When Y4IrSn3 (space group Pmm2) is calculated with DFT-r2SCAN, the absorption cross section per unit volume of a small sphere in water from 400 to 700 nm is 18 μm²/μm³ and the absorption cross section per unit volume of a small sphere in water from 700 to 1350 nm is 6.8 μm²/μm³.

We ran DFT-r2SCAN on Pd₆Pt₂Al (space group No. 12) and found that its ε_2^inter(3 eV) is 11 and its ε_2^inter(5 eV) is 5.2.

When Cs₂LiGdAt₆ (space group No. 225) is calculated with r²SCAN+rVV10, the shortest Li–At bond length is 3.01 Å, the shortest Gd–At bond length is 3.11 Å and the shortest Cs–At bond length is 4.32 Å.

When Ca6AgIn5 (space group P2/m) is calculated with DFT-r2SCAN, the plasma frequency ω_p is 5.01 eV, the v_F,rms is 7.11 ×10⁵ m/s, the λ × ρ_0 is 15.1 ×10⁻¹⁶ Ω m², the lowest free-carrier plasma energy is 4.43 eV, the maximum Drude plasma frequency is 5.31 eV and the ρ × λ (best axis) is 13.6 ×10⁻¹⁶ Ω m².

We ran DFT-r2SCAN on Pd₃Zn (space group No. 139) and found that its average QTAIM charge of Pd is -0.19 e and its average QTAIM charge of Zn is 0.56 e.

When SrCaLaBiO6 (space group Pc) is calculated with DFT-r2SCAN, the electron density-of-states effective mass is 0.95 m0, the conduction band effective density of states N_c at 300 K is 2.3e+19 cm⁻³, the E_CB2 − E_CB1 is 0.03 eV, the effective mass of holes is 5.7 m0, the hole density-of-states effective mass is 7.6 m0 and the effective density of states in the valence band at 300 K is 5.3e+20 cm⁻³.

We ran DFT-r2SCAN on NiPd₃Se₆ (space group No. 146) and found that its heat of formation is -0.3 eV/atom.

We ran DFT-r2SCAN on Y₂MgCu₃ (space group No. 164) and found that its shortest Mg–Cu bond length is 2.76 Å and its shortest Y–Cu bond length is 2.86 Å.

When GdSc(BO₃)₂ (space group No. 148) is calculated with DFT-r2SCAN, the gadolinium 5d occupation number per atom is 1.0, the Gd 5d-band center vs. VBM (occupied states) is -3.15 eV, the gadolinium 4f occupation number per atom is 7.1, the Gd 4f-band center vs. VBM (occupied states) is -2.50 eV, the scandium 3d occupation number per atom is 1.1 and the Sc 3d-band center vs. VBM (occupied states) is -3.08 eV.

We ran r²SCAN+rVV10 on LuSI (space group Pmmn) and found that its magnitude of the S quadrupole coupling constant is 1.10 MHz, its position of the highest-frequency peak in the sulfur NQR spectrum is 0.594 MHz, its V_zz(I) is -13.6 ×10²¹ V/m², its EFG asymmetry parameter η at the I site is 0.08, its magnitude of the I quadrupole coupling constant is 226 MHz and its position of the highest-frequency peak in the iodine NQR spectrum is 67.7 MHz.

When K3UI2Br6 (space group C2/m) is calculated with r²SCAN+U, the energy above hull (E_hull) is 96 meV atom⁻¹ and the crystallographic density D_x is 3.60 g/cm³.

We ran DFT-r2SCAN on LaScF6 (space group Fm-3m) and found that its average QTAIM charge of La is 2.41 e, its average QTAIM charge of Sc is 2.28 e and its average QTAIM charge of F is -0.78 e.

When Li₂TlBr₃ (space group No. 115) is calculated with r²SCAN+rVV10, the thallium 6s occupation number per atom is 1.9, the Tl 6s-band center vs. VBM (occupied states) is -3.34 eV, the thallium 6p occupation number per atom is 0.8, the bromine 4p occupation number per atom is 5.6 and the Br 4p-band center vs. VBM (occupied states) is -1.41 eV.

We ran r²SCAN+U on TlMnZrF₇ (space group No. 63) and found that its ratio of bulk to shear moduli (K/G) is 2.55, its longitudinal sound velocity is 4.49 km/s, its transverse sound velocity is 2.28 km/s, its average speed of sound is 2.55 km/s, its Debye temperature (Θ_D) is 307 K and its glass limit of κ_lat is 0.82 W m-1 K-1.

When LaAg₂Al₂ (space group No. 129) is calculated with DFT-r2SCAN, the average QTAIM charge of La is 1.53 e, the average QTAIM charge of Ag is -1.69 e and the average QTAIM charge of Al is 0.92 e.

We ran DFT-r2SCAN on BaNiZrS₃ (space group No. 63) and found that its ε_2^inter(0.5 eV) is 4.3, its ε_2^inter(0.75 eV) is 5.2, its ε_2^inter(1 eV) is 5.0, its ε_2^inter(1.25 eV) is 5.0, its ε_2^inter(1.5 eV) is 7.5 and its ε_2^inter(2 eV) is 11.

When Sm₂AlGe₃ (space group No. 62) is calculated with DFT-r2SCAN, the N_5d(E_F) of Sm in states/(eV·Sm atom) is 0.64, the N_3p(E_F) of Al in states/(eV·Al atom) is 0.16, the N_4s(E_F) of Ge in states/(eV·Ge atom) is 0.027 and the N_4p(E_F) of Ge in states/(eV·Ge atom) is 0.24.

We ran r²SCAN shifted to the HSE06 gap on BaF₃ (space group No. 59) and found that its direct absorption onset at α = 1 μm⁻¹ is 3.87 eV, its theoretical excess of the optical onset over the energy gap is 0.11 eV, its direct absorption onset at α = 10 μm⁻¹ is 4.00 eV, its α at 589 nm (direct transitions only) is 0.00 per μm and its ideal solar cell efficiency η (thickness L = 0.5 μm, direct absorption) is 0.1 %.

When C₃₄H₃₁NO₂ (space group No. 1) is calculated with r²SCAN+rVV10, the carbon 2p occupation number per atom is 2.9, the C 2p-band center vs. VBM (occupied states) is -4.21 eV, the hydrogen 1s occupation number per atom is 0.7, the H 1s-band center vs. VBM (occupied states) is -5.22 eV, the oxygen 2p occupation number per atom is 4.8 and the O 2p-band center vs. VBM (occupied states) is -3.43 eV.

When Ca₂AgGa₆Sn (space group No. 115) is calculated with DFT-r2SCAN, the absorption cross section per unit volume of a small sphere in water from 400 to 700 nm is 11 μm²/μm³ and the absorption cross section per unit volume of a small sphere in water from 700 to 1350 nm is 4.8 μm²/μm³.

We ran DFT-r2SCAN on PbHClF₂ (space group No. 11) and found that its chlorine 3p occupation number per atom is 5.5, its Cl 3p-band center vs. VBM (occupied states) is -1.09 eV, its fluorine 2p occupation number per atom is 5.6 and its F 2p-band center vs. VBM (occupied states) is -3.36 eV.

We ran DFT-r2SCAN on K4ReO5 (space group I4) and found that its average QTAIM charge of K is 0.83 e, its average QTAIM charge of Re is 2.66 e and its average QTAIM charge of O is -1.20 e.

We ran DFT-r2SCAN on Sc₃Au₂Al₄ (space group No. 12) and found that its N_3d(E_F) of Sc in states/(eV·Sc atom) is 1.04, its N_5d(E_F) of Au in states/(eV·Au atom) is 0.12 and its N_3p(E_F) of Al in states/(eV·Al atom) is 0.26.

When Ho₄Sb₃ (space group No. 220) is calculated with r²SCAN+rVV10, the holmium 5d occupation number per atom is 2.2, the E_F-referenced center of mass of the occupied Ho 5d partial DOS is -2.47 eV, the antimony 5s occupation number per atom is 1.5, the E_F-referenced center of mass of the occupied Sb 5s partial DOS is -9.96 eV, the antimony 5p occupation number per atom is 3.7 and the E_F-referenced center of mass of the occupied Sb 5p partial DOS is -3.19 eV.

We ran DFT-r2SCAN on scandium digermanide (space group No. 63) and found that its average QTAIM charge of Sc is 1.51 e and its average QTAIM charge of Ge is -0.75 e.

When SrCa₂ScSe₄ (space group No. 10) is calculated with r²SCAN+rVV10, the volume is 25 Å^3/atom.

When CaMg6In6 (space group Immm) is calculated with DFT-r2SCAN, the R(450 nm) is 78 %, the R(550 nm) is 78 %, the R(633 nm) is 76 % and the R(650 nm) is 76 %.

We ran DFT-r2SCAN on ThNi2P2 (space group P4/nmm) and found that its volume is 15 Å^3/atom.

When FeTa₂Se₄ (space group No. 12) is calculated with DFT-r2SCAN, the average QTAIM charge of Fe is 0.94 e, the average QTAIM charge of Ta is 1.41 e and the average QTAIM charge of Se is -0.94 e.

When RuAuZn₂ (space group No. 123) is calculated with DFT-r2SCAN, the plasma frequency ω_p is 5.09 eV, the v_F,rms is 5.02 ×10⁵ m/s, the λ × ρ_0 is 10.9 ×10⁻¹⁶ Ω m², the lowest free-carrier plasma energy is 4.87 eV, the maximum Drude plasma frequency is 5.20 eV and the ρ × λ (best axis) is 10.0 ×10⁻¹⁶ Ω m².

We ran DFT-r2SCAN on Sc₂Ni₂Sn (space group No. 127) and found that its worst-axis ρ_0λ is 18.4 ×10⁻¹⁶ Ω m².

We ran r²SCAN+U on Li3MnO2F2 (space group Cmmm) and found that its energy above hull (E_hull) is 34 meV atom⁻¹ and its crystallographic density D_x is 3.48 g/cm³.